interstitial H in the SiO2/Si(110) interface region (depth 0.3 Å in Si (interface 1), bonded to 1 Si in charge state +1 and to 1 Si in charge state -1) was studied in HSE06 (remark: one site in one model; a metastable level; its rebonding leaves an atom further out short of a bond; this method missed its lab check; includes rebonding), where its vertical level above valence band of Si (charge -1 to 0) equals 0.23 eV, its relaxation energy after the vertical transition (charge -1 to 0) equals 0.35 eV and its mass-weighted displacement ΔQ between the charge states (0/-1) equals 8.5 amu^½ Å.